Calculated properties

[CCSD(T)//ωB97X-D3(BJ)] the gas-phase dissociative ionization e⁻ + InH2(OH2) → InH2⁺ + H2O + 2 e⁻ (remark: not checked against measurements): thermodynamic threshold (T = 0 K) = 7.02 eV
[PBE0-D3(BJ)//ωB97X-D3(BJ)] dissociative electron attachment to gas-phase TiF4(AsH3) yielding F⁻ and TiF3(AsH3) (remark: not checked against measurements): thermodynamic threshold (T = 0 K) = 2.19 eV
[ωB97M-V//ωB97X-D3(BJ)] non-resonant production of the Pt⁺/Br⁻ ion pair by electron impact on gaseous PtBr (remark: not checked against measurements): thermodynamic threshold (T = 0 K) = 8.33 eV
[B2GP-PLYP-D3(BJ)//ωB97X-D3(BJ)] gas-phase dissociative ionization e⁻ + SiPhF3 → SiF3 + Ph⁺ + 2 e⁻ (remark: not checked against measurements): thermodynamic threshold (T = 0 K) = 12.87 eV
[PBE0-D3(BJ)//ωB97X-D3(BJ)] SnH2⁻ formation from gaseous SnH2(AsH3) by electron-induced dipolar dissociation with loss of AsH3⁺ (remark: not checked against measurements): thermodynamic threshold (T = 0 K) = 9.05 eV
[ωB97M-V//ωB97X-D3(BJ)] gas-phase ion-pair formation e⁻ + W(OMe)3 → W(OMe)2⁺ + OCH3⁻ + e⁻ (remark: not checked against measurements): thermodynamic threshold (T = 0 K) = 8.77 eV
[PBE0-D3(BJ)//ωB97X-D3(BJ)] gas-phase dissociative ionization e⁻ + SiPhCl2 → SiPhCl⁺ + Cl + 2 e⁻ (remark: not checked against measurements): thermodynamic threshold (T = 0 K) = 11.43 eV
[ωB97M-V//ωB97X-D3(BJ)] gas-phase dissociative electron attachment e⁻ + Zr(OMe) → Zr⁻ + OCH3 (remark: not checked against measurements; an atom's spin-orbit lowering may be too small): thermodynamic threshold (T = 0 K) = 4.44 eV
[ωB97M-V//ωB97X-D3(BJ)] the gas-phase dissociative electron attachment e⁻ + EtCHO → CH3CHCHO + H⁻, parent molecule: propanal (remark: not checked against measurements): thermodynamic threshold (T = 0 K) = 3.01 eV
[CCSD(T)//ωB97X-D3(BJ)] dissociative electron attachment to gas-phase PbI2 yielding I⁻ and PbI (remark: not checked against measurements): thermodynamic threshold (T = 0 K) = -0.70 eV
[r²SCAN-D4//ωB97X-D3(BJ)] gas-phase dissociative electron attachment e⁻ + ZnHPh → ZnH + Ph⁻ (remark: not checked against measurements): thermodynamic threshold (T = 0 K) = 2.41 eV
[B2GP-PLYP-D3(BJ)//ωB97X-D3(BJ)] the gas-phase dissociative ionization e⁻ + BH2(SiMe3) → BH(SiMe3) + H⁺ + 2 e⁻ (remark: not checked against measurements): thermodynamic threshold (T = 0 K) = 17.78 eV
[B2GP-PLYP-D3(BJ)//ωB97X-D3(BJ)] the gas-phase dissociative ionization e⁻ + PtBr4 → PtBr3⁺ + Br + 2 e⁻ (remark: not checked against measurements; a ground state's spin is unsure): thermodynamic threshold (T = 0 K) = 11.25 eV
[r²SCAN-D4//ωB97X-D3(BJ)] the gas-phase dissociative electron attachment e⁻ + GaClI2 → GaI2⁻ + Cl (remark: not checked against measurements): thermodynamic threshold (T = 0 K) = 0.90 eV
[ωB97M-V//ωB97X-D3(BJ)] dissociative electron attachment to gas-phase IrO2Cl2 yielding O⁻ and IrOCl2 (remark: not checked against measurements; unsure, as CCSD(T) disagrees): thermodynamic threshold (T = 0 K) = 1.42 eV
[ωB97M-V//ωB97X-D3(BJ)] the gas-phase dissociative ionization e⁻ + AlMe2(SiH3) → AlMe(SiH3)⁺ + CH3 + 2 e⁻ (remark: not checked against measurements): thermodynamic threshold (T = 0 K) = 9.59 eV